Computed values

LAK on r2SCAN geometries predicts that an O atom (bonded to 3 In and 1 Ga; 2.78 Å from the defect) at interstitial H (charge -1; as H on metal; nearest metals In at 1.9 Å, In at 2.2 Å, In at 2.7 Å, In at 2.8 Å and Ga at 2.9 Å) in amorphous In-Ga-Zn oxide (In:Ga:Zn = 3:2:1) (remark: such values missed their lab check; a learned potential made the glass; usually not the lowest form at this charge) has a C_Q(¹⁷O) of -2.98 MHz.
DFT-r2SCAN predicts that an O atom (bonded to 2 Ga and 1 Zn; 3.27 Å from the defect) at an O vacancy holding two H (charge 0; as two H on metals; the missing O was bonded to 3 Ga; nearest metals Ga at 1.7 Å, Ga at 1.9 Å, Ga at 2.1 Å, Zn at 2.9 Å and Ga at 3.0 Å) in a-Ga-Zn-O (cation ratio Ga:Zn = 5:1) (remark: such values missed their lab check; a learned potential made the glass) has a C_Q(¹⁷O) of 6.05 MHz and a quadrupole asymmetry parameter η of 0.28.
r2SCAN with semicore states gives an O atom (bonded to 3 Ga at 1.80 to 2.22 Å) in amorphous In-Ga oxide (In:Ga = 1:2) (defect-free, quenched sample 3) (remark: such values missed their lab check; a learned potential made the glass) a C_Q(¹⁷O) of 5.05 MHz.
r2SCAN with semicore states gives an O atom (bonded to 1 In and 2 Ga at 1.85 to 2.15 Å) in a-In-Ga-O (cation ratio In:Ga = 1:5) (non-defective cell, melt-quench realization 7) (remark: such values missed their lab check; a learned potential made the glass) a C_Q(¹⁷O) of 4.32 MHz.
LAK on r2SCAN geometries gives an O atom (bonded to 2 In and 1 Zn at 1.86 to 2.10 Å) in a-In-Zn-O (cation ratio In:Zn = 2:1) (non-defective cell, melt-quench realization 6) (remark: such values missed their lab check; a learned potential made the glass) a C_Q(¹⁷O) of 4.09 MHz.
DFT-r2SCAN gives an O atom (bonded to 5 Zn; to 4 Zn without the defect; 4.00 Å from the defect) at an O vacancy holding one H (charge -1; as H on metal; the missing O was bonded to 4 Zn; nearest metals Zn at 1.9 Å, Zn at 2.0 Å, Zn at 2.1 Å, Zn at 2.2 Å and Zn at 3.4 Å) in a-Ga-Zn-O (cation ratio Ga:Zn = 1:5) (remark: such values missed their lab check; a learned potential made the glass; it may ionize in a larger cell; metals trap two of the electrons, and in HSE06 such forms are almost never as stable as charge +1) a C_Q(¹⁷O) of -3.26 MHz and a quadrupole asymmetry parameter η of 0.16.
DFT-r2SCAN gives an O atom (bonded to 3 In; to 3 In and 1 Ga without the defect; 3.34 Å from the defect) at interstitial H (charge +1; as a hydroxyl; nearest metals Ga at 2.3 Å, In at 2.4 Å, Ga at 2.6 Å, In at 3.0 Å and In at 3.4 Å) in a-In-Ga-O (cation ratio In:Ga = 2:1) (remark: such values missed their lab check; a learned potential made the glass) a C_Q(¹⁷O) of 4.12 MHz and a quadrupole asymmetry parameter η of 0.28.
DFT-r2SCAN gives an O atom (bonded to 1 Ga and 3 Zn; 3.36 Å from the defect) at an O vacancy holding two H (charge +2; as one H on metal and a hydroxyl; the missing O was bonded to 1 Ga and 2 Zn; nearest metals Ga at 1.7 Å, Zn at 2.1 Å, Zn at 2.1 Å, Zn at 2.9 Å and Zn at 3.8 Å) in amorphous Ga-Zn oxide (Ga:Zn = 1:1) (remark: such values missed their lab check; a learned potential made the glass) a C_Q(¹⁷O) of 3.22 MHz and a quadrupole asymmetry parameter η of 0.21.
LAK on r2SCAN geometries gives an O atom (bonded to 1 Ga and 3 Zn; to 1 Ga and 2 Zn without the defect; 2.70 Å from the defect) at interstitial H (charge -1; as a hydroxyl; nearest metals Zn at 2.2 Å, Zn at 2.4 Å, Zn at 2.4 Å, Zn at 2.5 Å and Zn at 2.6 Å) in a-Ga-Zn-O (cation ratio Ga:Zn = 1:2) (remark: such values missed their lab check; a learned potential made the glass; metals trap two of the electrons, and in HSE06 such forms are almost never as stable as charge +1; includes a lasting rearrangement of the glass) a C_Q(¹⁷O) of -2.93 MHz.
DFT-r2SCAN predicts that an O atom (bonded to 3 In and 1 Ga; 3.34 Å from the defect) at interstitial H (charge +1; as a hydroxyl; nearest metals In at 2.6 Å, In at 2.6 Å, In at 3.0 Å, In at 3.4 Å and In at 3.4 Å) in a-In-Ga-O (cation ratio In:Ga = 1:1) (remark: such values missed their lab check; a learned potential made the glass; the sign means little, as η is near 1) has a C_Q(¹⁷O) of 2.51 MHz and a quadrupole asymmetry parameter η of 0.97.
HSE06 on r2SCAN geometries gives an O atom (bonded to 2 In and 1 Ga; 3.70 Å from the defect) at an O vacancy holding one H (charge +1; as H on metal; the missing O was bonded to 2 In and 2 Ga; nearest metals Ga at 1.9 Å, Ga at 2.4 Å, In at 2.4 Å, In at 2.8 Å and In at 3.4 Å) in amorphous mixed oxide of indium, gallium and zinc in the atomic proportions 2:3:1 (remark: such values missed their lab check; a learned potential made the glass) a C_Q(¹⁷O) of 6.77 MHz.
LAK on r2SCAN geometries predicts that an O atom (of a hydroxyl; neighbours Zn at 1.99 Å (which has 4 O), In at 2.23 Å (6 O), In at 2.35 Å (5 O); H at 0.980 Å; 0.98 Å from the defect) at interstitial H (charge -1; as a hydroxyl; nearest metals Zn at 2.2 Å, Zn at 2.2 Å, Zn at 2.6 Å, In at 2.7 Å and In at 2.9 Å) in amorphous In-Zn oxide (In:Zn = 1:2) (remark: such values missed their lab check; a learned potential made the glass; it may ionize in a larger cell; metals trap two of the electrons, and in HSE06 such forms are almost never as stable as charge +1) has a C_Q(¹⁷O) of -5.87 MHz and a quadrupole asymmetry parameter η of 0.24.